We ran HSE06 on r²SCAN geometries on cerium-doped SnO2 (space group P42/mnm) with 4.17% of the tin substituted (1.1×10²¹ dopant atoms/cm³) (neutral dopants in a periodic supercell, undoped r2SCAN lattice parameters, without SOC) (remark: this method missed its lab check) and found that its calculated doping-induced change in the separation of the host-like conduction and valence band edges is 0.255 eV. When GaAs:Si (F-43m, N_Si = 6.9×10²⁰ cm⁻³, 3.12% of Ga sites) (neutral dopants in a periodic supercell, undoped r2SCAN lattice parameters, without SOC) is calculated with TASK on r²SCAN geometries (remark: the same calculation in HSE06 missed its lab check), the calculated doping-induced change in the separation of the host-like conduction and valence band edges is -0.066 eV. When InAs:Be (F-43m, N_Be = 6.6×10²⁰ cm⁻³, 3.7% of In sites) (periodic dopant array, charge state q = 0, cell fixed to the undoped r2SCAN+rVV10 lattice, no SOC) is calculated with TASK on r²SCAN geometries (remark: the same calculation in HSE06 missed its lab check), the calculated doping-induced change in the separation of the host-like conduction and valence band edges is 0.044 eV. We ran LAK on r²SCAN geometries on ZnO (P63mc) with Sc on 2.78% of the Zn sites (1.2×10²¹ cm⁻³) (periodic array of neutral dopants, at the undoped r2SCAN lattice, no spin-orbit coupling) (remark: the same calculation in HSE06 missed its lab check) and found that its calculated doping-induced change in the separation of the host-like conduction and valence band edges is 0.051 eV. When 2H-phase WS2 (P63/mmc) with 4.17% Nb-for-W substitution (dopant concentration 7.7×10²⁰ cm⁻³) (layered bulk, neutral dopants in a periodic supercell, undoped r2SCAN+rVV10 lattice parameters, without SOC) is calculated with TASK on r²SCAN+rVV10 geometries (remark: the same calculation in HSE06 missed its lab check), the calculated doping-induced change in the separation of the host-like conduction and valence band edges is -0.060 eV. We ran r²SCAN on germanium (space group Fd-3m) substitutionally doped with silicon to 3.4×10²⁰ atoms/cm³ (0.781 atomic percent) (non-SOC calculation, ordered array of neutral impurities, host at its undoped r2SCAN lattice constants, conduction band edge defined at L) (remark: the same calculation in HSE06 missed its lab check; other states lie between the host-like edges; the band edge that is followed isn't the host's outermost in this method) and found that its calculated doping-induced change in the separation of the host-like conduction and valence band edges is 0.006 eV. We ran HSE06 on r²SCAN geometries on F-43m SiGe with [Sb_Si] = 1.5×10²¹ cm⁻³ (6.25% of Si sites) (ordered alloy, periodic dopants in charge state q = 0, undoped lattice parameters from r2SCAN, w/o SOC) (remark: this method missed its lab check) and found that its calculated doping-induced change in the separation of the host-like conduction and valence band edges is -0.068 eV. We ran r²SCAN on N-doped 3C-SiC (F-43m) with 3.7% of the C sites substituted (1.8×10²¹ cm⁻³) (neutral dopants in a periodic supercell, undoped r2SCAN lattice parameters, without SOC) (remark: the same calculation in HSE06 missed its lab check) and found that its calculated doping-induced change in the separation of the host-like conduction and valence band edges is -0.007 eV. When InGaZnO4 (R3m) with Hf on 25% of the Ga sites (3.1×10²¹ cm⁻³) (crystal with Ga and Zn in separate layers, periodic array of neutral dopants, at the undoped r2SCAN lattice, no spin-orbit coupling) is calculated with LAK on r²SCAN geometries (remark: the same calculation in HSE06 missed its lab check), the calculated doping-induced change in the separation of the host-like conduction and valence band edges is 0.209 eV. When 4H-SiC:In (P63mc, [In] = 1.0×10²¹ cm⁻³, 2.08% of C sites) (periodic neutral impurity centers of 3m symmetry, hexagonal site with a first shell of 4 Si, pristine r2SCAN lattice vectors, non-SOC calculation) is calculated with TASK on r²SCAN geometries (remark: not checked against measurements; another form is close in energy, and other methods may prefer it), the calculated doping-induced change in the separation of the host-like conduction and valence band edges is 0.189 eV. We ran LAK on r²SCAN+rVV10 geometries on 2H-phase MoSe2 (P63/mmc) with 1.56% As-for-Se substitution (dopant concentration 5.0×10²⁰ cm⁻³) (layered bulk, neutral dopants in a periodic supercell, undoped r2SCAN+rVV10 lattice parameters, without SOC) (remark: the same calculation in HSE06 missed its lab check) and found that its calculated doping-induced change in the separation of the host-like conduction and valence band edges is -0.041 eV. We ran TASK on r²SCAN geometries on Zr-substituted R3m InGaZnO4 (Ga-site fraction 4%, dopant density 4.9×10²⁰ cm⁻³) (Ga and Zn ordered into separate layers, periodic impurities in the neutral charge state, lattice vectors from r2SCAN before doping, SOC off) (remark: the same calculation in HSE06 missed its lab check) and found that its calculated doping-induced change in the separation of the host-like conduction and valence band edges is 0.025 eV. We ran HSE06 on r²SCAN geometries on Al-substituted Si3Ge (P-4m2, 12.5% of the Ge sublattice, dopant concentration 1.5×10²¹ cm⁻³) (ordered alloy, periodic dopants in charge state q = 0, undoped lattice parameters from r2SCAN, w/o SOC) (remark: this method missed its lab check) and found that its calculated doping-induced change in the separation of the host-like conduction and valence band edges is -0.076 eV. When silicon (space group Fd-3m) substitutionally doped with carbon to 2.3×10²⁰ atoms/cm³ (0.463 atomic percent) (neutral dopants in a periodic supercell, undoped r2SCAN lattice parameters, without SOC) is calculated with TASK on r²SCAN geometries (remark: the same calculation in HSE06 missed its lab check), the calculated doping-induced change in the separation of the host-like conduction and valence band edges is 0.003 eV. When Si:Sb (Fd-3m, 3.12 at.% substitutional, N_Sb = 1.5×10²¹ cm⁻³) (neutral dopants in a periodic supercell, undoped r2SCAN lattice parameters, without SOC) is calculated with LAK on r²SCAN geometries (remark: the same calculation in HSE06 missed its lab check), the calculated doping-induced change in the separation of the host-like conduction and valence band edges is -0.041 eV. When heavily doped InGaZnO4 (R3m) in which 3.1×10²¹ beryllium atoms per cm³ replace 25% of the zinc atoms (Ga and Zn ordered into separate layers, periodic impurities in the neutral charge state, lattice vectors from r2SCAN before doping, SOC off) is calculated with TASK on r²SCAN geometries (remark: the same calculation in HSE06 missed its lab check), the calculated doping-induced change in the separation of the host-like conduction and valence band edges is 0.225 eV. We ran LAK on r²SCAN geometries on F-substituted R3m InGaZnO4 (O-site fraction 1.56%, dopant density 7.7×10²⁰ cm⁻³) (crystal with Ga and Zn in separate layers, periodic array of neutral dopants, site beside 1 Ga and 3 Zn, at the undoped r2SCAN lattice, site symmetry 3m, no spin-orbit coupling) (remark: the same calculation in HSE06 missed its lab check; another form is close in energy, and other methods may prefer it) and found that its calculated doping-induced change in the separation of the host-like conduction and valence band edges is 0.010 eV. We ran r²SCAN on Y-substituted In2O3 (Ia-3, 6.25% of the In sublattice, dopant concentration 1.9×10²¹ cm⁻³) (neutral dopant in a periodic supercell, site coordinated by 6 O, undoped r2SCAN lattice parameters, site symmetry 2, without SOC) (remark: the same calculation in HSE06 missed its lab check; another form is close in energy, and other methods may prefer it) and found that its calculated doping-induced change in the separation of the host-like conduction and valence band edges is 0.237 eV. When GaN (P63mc) with Sn on 2.08% of the Ga sites (9.2×10²⁰ cm⁻³) (periodic array of neutral dopants, at the undoped r2SCAN lattice, no spin-orbit coupling) is calculated with LAK on r²SCAN geometries (remark: the same calculation in HSE06 missed its lab check), the calculated doping-induced change in the separation of the host-like conduction and valence band edges is -0.100 eV. When Ca-substituted R3m InGaZnO4 (Zn-site fraction 6.25%, dopant density 7.7×10²⁰ cm⁻³) (Ga and Zn ordered into separate layers, periodic impurities in the neutral charge state, lattice vectors from r2SCAN before doping, SOC off) is calculated with r²SCAN (remark: the same calculation in HSE06 missed its lab check), the calculated doping-induced change in the separation of the host-like conduction and valence band edges is 0.085 eV. We ran HSE06 on r²SCAN geometries on heavily doped InGaZnO4 (R3m) in which 1.4×10²¹ aluminum atoms per cm³ replace 11.1% of the indium atoms (Ga and Zn ordered into separate layers, periodic impurities in the neutral charge state, lattice vectors from r2SCAN before doping, SOC off) (remark: this method missed its lab check) and found that its calculated doping-induced change in the separation of the host-like conduction and valence band edges is -0.005 eV. We ran TASK on r²SCAN geometries on InGaZnO4 (R3m) with Hf on 6.25% of the In sites (7.7×10²⁰ cm⁻³) (crystal with Ga and Zn in separate layers, periodic array of neutral dopants, at the undoped r2SCAN lattice, site symmetry 3m, no spin-orbit coupling) (remark: the same calculation in HSE06 missed its lab check; another form is close in energy, and other methods may prefer it) and found that its calculated doping-induced change in the separation of the host-like conduction and valence band edges is -0.005 eV. We ran HSE06 on r²SCAN geometries on tin-doped 3C-SiC (F-43m) with [Sn_Si] = 7.6×10²⁰ cm⁻³ (1.56% of that sublattice) (neutral dopants in a periodic supercell, undoped r2SCAN lattice parameters, without SOC) (remark: this method missed its lab check) and found that its calculated doping-induced change in the separation of the host-like conduction and valence band edges is -0.006 eV. When 4H-SiC (P63mc) doped with 3.8×10²⁰ cm⁻³ P (0.781% of the C sublattice) (ordered neutral k-site dopants, 4 Si neighbors, undoped-host lattice (r2SCAN), site sym. 3m, w/o SOC) is calculated with LAK on r²SCAN geometries (remark: the same calculation in HSE06 missed its lab check; another form is close in energy, and other methods may prefer it), the calculated doping-induced change in the separation of the host-like conduction and valence band edges is -0.050 eV.